Compound & Space group & System & Theory & Remark & Result \\
\hline
B3 beryllium selenide & - & neutral beryllium-on-selenium antisite (BeSe), calculated in a cell of 54 atoms & rVV10 & - & net spin magnetisation per cell 1.999 Bohr magnetons; largest single-site spin moment (m_max) 0.359 Bohr magnetons \\
2H-molybdenum diselenide & - & neutral molybdenum self-interstitial (Mo(i)), calculated in a cell of 24 atoms & DFT (LDA) & doubtful: the moment doesn't fit the electron count, so bands are partly filled on this k-mesh & net spin magnetisation per cell 3.668 Bohr magnetons; largest single-site spin moment (m_max) 2.612 Bohr magnetons \\
monoclinic YSc4Al2N7 & #8 & neutral missing scandium atom (VSc) (site 4 of 4), calculated in a cell of 42 atoms & DFT-PBE & doubtful & net spin magnetisation per cell 1.09 Bohr magnetons \\
α-calcium pentafluoroaluminate & #15 & germanium on the aluminum site (GeAl), 1-in-4 replacement & DFT-PBEsol & - & net spin magnetisation per cell 1 Bohr magnetons; largest single-site spin moment (m_max) 0.387 Bohr magnetons \\
LaYNb2O8 & C2 & neutral Y interstitial, 24-atom cell & DFT-PBEsol & doubtful & net spin magnetisation per cell 0.126 Bohr magnetons; largest single-site spin moment (m_max) 0.029 Bohr magnetons \\
In2AlAs2Sb & P3m1 & Ge substituting for Sb, 1 in 4 & DFT-PBE & doubtful: the moment doesn't fit the electron count, so bands are partly filled on this k-mesh & net spin magnetisation per cell 0.625 Bohr magnetons; largest single-site spin moment (m_max) 0.163 Bohr magnetons \\
orthorhombic tantalum pentoxide (Ta2O5) & #65 & titanium on the tantalum site (TiTa), 1-in-8 replacement & DFT-PBEsol & doubtful & net spin magnetisation per cell 0.185 Bohr magnetons; largest single-site spin moment (m_max) 0.020 Bohr magnetons \\
β-H2NiO2 & - & neutral missing nickel atom (VNi), biaxial ε∥ = +0.75% on (0001), 45 atoms/cell & rev-vdW-DF2 & - & net spin magnetisation per cell 14 Bohr magnetons; largest single-site spin moment (m_max) 1.535 Bohr magnetons \\
orthorhombic silicon diselenide & - & aluminum on the silicon site (AlSi), +1% equibiaxial strain parallel to (100), Al doping level 8.33% & rev-vdW-DF2 & doubtful: the moment doesn't fit the electron count, so bands are partly filled on this k-mesh & net spin magnetisation per cell 0.766 Bohr magnetons; largest single-site spin moment (m_max) 0.058 Bohr magnetons \\
tetragonal LaYP2O8 & #119 & germanium on the phosphorus site (GeP) (site 1 of 2), Ge doping level: 16.7% & DFT-r2SCAN & - & net spin magnetisation per cell 0.980 Bohr magnetons; largest single-site spin moment (m_max) 0.123 Bohr magnetons \\
trigonal In3PAs2 & #156 & neutral missing arsenic atom (VAs) (site 2 of 2), calculated in a cell of 24 atoms & DFT-PBE & doubtful: the moment doesn't fit the electron count, so bands are partly filled on this k-mesh & net spin magnetisation per cell 0.776 Bohr magnetons; largest single-site spin moment (m_max) 0.056 Bohr magnetons \\
tetragonal Tl2CrMnCl6 & #123 & oxygen on the chlorine site (OCl) (next to 2 Cr), O doping level: 16.7% & DFT-HSE06 & - & net spin magnetisation per cell 8 Bohr magnetons; largest single-site spin moment (m_max) 4.511 Bohr magnetons \\
trigonal TiWCN & #156 & zirconium on the titanium site (ZrTi), Zr doping level: 11.1% & DFT-PBEsol & doubtful & net spin magnetisation per cell 3.124 Bohr magnetons \\
Cd2SSe & P3m1 & neutral Cd vacancy (next to 4 S), 32-atom cell & DFT-r2SCAN & doubtful: the moment doesn't fit the electron count, so bands are partly filled on this k-mesh & net spin magnetisation per cell 1.559 Bohr magnetons; largest single-site spin moment (m_max) 0.208 Bohr magnetons \\
rhombohedral ordered Al1.5In0.5O3 & #146 & neutral aluminum self-interstitial (Al(i)), calculated in a cell of 40 atoms & mBJ & doubtful & net spin magnetisation per cell 1 Bohr magnetons \\
rock-salt lead selenide & - & bismuth on the lead site (BiPb), Bi doping level: 12.5% & DFT (LDA) & doubtful & net spin magnetisation per cell 0.001 Bohr magnetons; largest single-site spin moment (m_max) 0.000 Bohr magnetons \\